Simulation summary

amorphous In-Ga-Zn oxide (In:Ga:Zn = 2:1:2), O atom (bonded to 1 In, 1 Ga and 2 Zn; 3.11 Å from the defect) at an O vacancy holding one H (charge -1; as H on metal; the missing O was bonded to 2 In and 2 Zn; nearest metals Zn at 2.0 Å, In at 2.1 Å, In at 2.3 Å, Zn at 2.4 Å and Ga at 2.7 Å) by r2SCAN (remark: not checked against measurements; a learned potential made the glass; it may ionize in a larger cell; metals trap two of the electrons, and in HSE06 such forms are almost never as stable as charge +1; without the cell's charged background, about 0.2 eV higher per unit of positive charge; with the core hole its sign may differ) -> initial-state O 1s binding-energy shift (relative to its element's mean in the defect-free film) 0.49 eV, initial-state O 1s binding-energy shift (relative to the same atom without the defect) 0.35 eV
amorphous InGaZnO4 of low density (5.24 g/cm³), O atom (bonded to 2 In and 1 Zn; 3.86 Å from the defect) at interstitial H (charge -1; as H on metal; nearest metals In at 1.8 Å, In at 1.9 Å, Zn at 2.8 Å, Zn at 3.0 Å and Zn at 3.3 Å) by r2SCAN (remark: not checked against measurements; a learned potential made the glass; usually not the lowest form at this charge; includes a lasting rearrangement of the glass; without the cell's charged background, about 0.2 eV higher per unit of positive charge; with the core hole its sign may differ) -> initial-state O 1s binding-energy shift (relative to its element's mean in the defect-free film) -0.84 eV, initial-state O 1s binding-energy shift (relative to the same atom without the defect) -0.29 eV
amorphous In-Ga-Zn oxide (In:Ga:Zn = 1:1:4), O atom (bonded to 1 In, 1 Ga and 2 Zn; 3.99 Å from the defect) at interstitial H (charge -1; as a hydroxyl; nearest metals Ga at 2.5 Å, In at 2.5 Å, In at 2.6 Å, In at 2.7 Å and Zn at 2.8 Å) by r2SCAN (remark: not checked against measurements; a learned potential made the glass; it may ionize in a larger cell; metals trap two of the electrons, and in HSE06 such forms are almost never as stable as charge +1; includes a lasting rearrangement of the glass; without the cell's charged background, about 0.2 eV higher per unit of positive charge; with the core hole its sign may differ) -> initial-state O 1s binding-energy shift (relative to its element's mean in the defect-free film) 0.30 eV, initial-state O 1s binding-energy shift (relative to the same atom without the defect) 0.32 eV
amorphous In2O3, O atom (neighbours In at 2.06 Å (which has 6 O), In at 2.09 Å (5 O), In at 2.09 Å (5 O); 2.43 Å from the defect) at an O vacancy holding two H (charge 0; as two H on metals; the missing O was bonded to 4 In; nearest metals In at 1.8 Å, In at 2.4 Å, In at 2.5 Å, In at 3.1 Å and In at 3.7 Å) by r2SCAN (remark: not checked against measurements; a learned potential made the glass; with the core hole its sign may differ) -> initial-state O 1s binding-energy shift (relative to its element's mean in the defect-free film) -0.13 eV, initial-state O 1s binding-energy shift (relative to the same atom without the defect) -0.61 eV
amorphous 4:1:1 indium-gallium-zinc oxide, O atom (bonded to 4 In; 3.27 Å from the defect) at interstitial H (charge -1; as H on metal; nearest metals In at 1.8 Å, In at 2.1 Å, Zn at 2.2 Å, Zn at 2.8 Å and Ga at 3.0 Å) by r2SCAN (remark: not checked against measurements; a learned potential made the glass; the structure isn't a minimum in HSE06; usually not the lowest form at this charge; without the cell's charged background, about 0.2 eV higher per unit of positive charge; with the core hole its sign may differ) -> initial-state O 1s binding-energy shift (relative to its element's mean in the defect-free film) 0.30 eV, initial-state O 1s binding-energy shift (relative to the same atom without the defect) -0.09 eV
amorphous form of Ga₂O₃, O atom (bonded to 3 Ga; 3.91 Å from the defect) at an O vacancy (charge 0; the missing O was bonded to 4 Ga; nearest metals Ga at 1.5 Å, Ga at 1.8 Å, Ga at 2.3 Å, Ga at 2.3 Å and Ga at 3.4 Å) by r2SCAN (remark: not checked against measurements; a learned potential made the glass; with the core hole its sign may differ) -> initial-state O 1s binding-energy shift (relative to its element's mean in the defect-free film) 0.56 eV, initial-state O 1s binding-energy shift (relative to the same atom without the defect) 0.29 eV
amorphous 2:3:1 indium-gallium-zinc oxide, O atom (bonded to 1 In and 2 Ga; 3.27 Å from the defect) at an O vacancy (charge +2; the missing O was bonded to 1 In and 2 Ga; nearest metals In at 2.1 Å, Ga at 2.3 Å, Ga at 2.5 Å, Ga at 2.6 Å and Ga at 3.5 Å) by r2SCAN (remark: not checked against measurements; a learned potential made the glass; without the cell's charged background, about 0.2 eV higher per unit of positive charge; with the core hole its sign may differ) -> initial-state O 1s binding-energy shift (relative to its element's mean in the defect-free film) 0.09 eV, initial-state O 1s binding-energy shift (relative to the same atom without the defect) 0.02 eV
amorphous 5:1:3 indium-gallium-zinc oxide, O atom (bonded to 1 In, 1 Ga and 1 Zn; 2.78 Å from the defect) at interstitial H (charge -1; as a hydroxyl; nearest metals Zn at 2.4 Å, Ga at 2.5 Å, In at 2.6 Å, In at 2.7 Å and In at 2.8 Å) by r2SCAN (remark: not checked against measurements; a learned potential made the glass; metals trap two of the electrons, and in HSE06 such forms are almost never as stable as charge +1; without the cell's charged background, about 0.2 eV higher per unit of positive charge; with the core hole its sign may differ) -> initial-state O 1s binding-energy shift (relative to its element's mean in the defect-free film) 0.02 eV, initial-state O 1s binding-energy shift (relative to the same atom without the defect) 0.15 eV